Computed values

SevenNet-0 (machine-learned potential) predicts that Co2 Ni1 Si5 V1 (P3m1) has a heat of formation of -0.5 eV atom⁻¹.

r2SCAN gives MgNi2In (P63/mmc) a N(E) within ~0.2 eV of E$_F$ of 0.593 states/eV per atom.